DFT (r2SCAN) predicts that the (100) surface of LaAu2In2 (I4/mmm) (6.5 Å film) has a density of states within about 0.2 eV of the Fermi energy of 0.610 states/eV per atom.
DFT-PBEsol gives a neutral missing Al atom in YAlGe (I4/mmm, #139) (30-atom cell, from the pure elements) a formation energy E<sub>f</sub> of 0.51 eV.
r2SCAN+rVV10 gives substitutional Ta on the Mo site (site 2 of 3) in WMo<sub>3</sub>S<sub>2</sub>Se<sub>6</sub> (Pm, #6) (1 in 6) a length of lattice vector a of 5.697 angstrom, a cell parameter along the b axis of 3.292 angstrom, a c-axis lattice parameter of 12.89 angstrom, a mean distance between the dopant and its 6 nearest neighbours of 2.550 angstrom and a relative variation of the volume per atom of 0.538 %.
DFT (r2SCAN) predicts that substitutional W on the Nb site in Nb<sub>3</sub>Rh (Pm-3n, #223) (1 in 24) has a density of states within about 0.4 eV of the Fermi energy of 0.849 states/eV per atom.
MACE-MPA-0 (machine-learned potential) predicts that a neutral Ti-on-Mn antisite in TiMnRuSi (F-43m) (32-atom cell, from the pure elements) has a formation energy E<sub>f</sub> of 0.84 eV.
r2SCAN+D4 gives the (0 1 0) facet of Ga<sub>4</sub>NP<sub>2</sub>As (Cm, #8) (3.7 Å film) a calculated E<sub>gap</sub> of 2.56 eV.
PBE0 predicts that substitutional Nb on the Hf site in Ba<sub>3</sub>Hf<sub>2</sub>ZrO<sub>9</sub> (P-3m1, #164) (1 in 6) has a net spin magnetisation per cell of 1 μB.
DFT (LDA) predicts that C substituting for O in Y2BiO2 (I4/mmm) (1 in 10) (remark: doubtful: it includes the strain energy of another functional's geometry) has a substitution energy of 9.49 eV.
DFT (LDA) predicts that Fe<sub>2</sub>Ir (C2/m, #12) has a magnetization M of 1.80 μB per atom.
hybrid DFT (HSE06) gives the (0 1 0) facet of TiW<sub>2</sub>NbO<sub>8</sub> (Cmm2, #35) (10.3 Å film) (remark: doubtful: it includes the strain energy of another functional's geometry) a surface energy γ of 1.31 J m⁻².
hybrid DFT (HSE06) predicts that the (1 1 0) facet of Na<sub>2</sub>LiCoH<sub>6</sub> (Fm-3m, #225) (4.9 Å film) has a calculated minimum direct band gap of 4.281 eV.
mBEEF gives the (1 1 0) facet of D4 AgSbTe<sub>2</sub> (15.0 Å film) (remark: doubtful: it includes the strain energy of another functional's geometry) a surface energy γ of 0.23 J m⁻².
hybrid DFT (HSE06) predicts that the (1 1 0) facet of Mn<sub>4</sub>CuAl<sub>5</sub> (P4/mmm, #123) (3.9 Å film) has a density of states within about 0.2 eV of the Fermi energy of 0.328 states/eV per atom, an electron spin polarization in an energy window around E<sub>F</sub> of -36.35 % and a highest spin magnetic moment among all atomic sites of 3.871 μB.
hybrid DFT (HSE06) gives a neutral missing Pd atom (site 3 of 5) in HfPd<sub>14</sub>Al (P4/mmm, #123) (32-atom cell, from the pure elements) (remark: doubtful: it includes the strain energy of another functional's geometry) a formation energy E<sub>f</sub> of 1.59 eV.
hybrid DFT (HSE06) gives a Zn-on-Ni substitution (Zn_Ni) in 2H-barium nickel trioxide (#194) (on 1 of 6 sublattice sites) a calculated largest energy gap near the Fermi level of 1.804 eV, a calculated energy gap between occupied and unoccupied states of 1.298 eV, a net spin magnetisation per cell of 2 μB and a highest spin magnetic moment among all atomic sites of 0.298 μB.
DFT (LDA) gives Ta substituting for Hf in Hf2ZrIr9 (P4/mmm) (1 in 4) (remark: doubtful: it includes the strain energy of another functional's geometry) a substitution energy of 0.37 eV.